Cd₄Zn₃Te₇ [Imm2, orthorhombic] was studied in DD-r²SCANH, where its calculated largest energy gap near the Fermi level equals 1.772 eV and its calculated E_LUMO − E_HOMO equals 1.772 eV.
Within DFT (LDA), a neutral Te-on-Zn antisite in KLiZnTe2 [I-4m2] (25-atom cell, from the pure elements) (remark: doubtful: it includes the strain energy of another functional's geometry) is found to have a defect formation energy of 1.64 eV.
Te-site P in Y₂TeS [R3m, rhombohedral] (1 out of 13) was studied in DFT (PBEsol) (remark: doubtful: the average over energy may be far from the value at the Fermi level itself, and can even change the other way), where its electronic density of states near the Fermi level (within about 0.4 eV) equals 0.237 states/eV per atom.
Sr substituting for Ca in CaLaCo4 [F-43m] (1 in 4) was studied in DFT (PBEsol), where its cell length a equals 7.142 Å, its ⟨dNN⟩ (dopant site, 16-fold coordination) equals 3.034 Å and its per-atom volume change ΔV/V0 equals 1.607 %.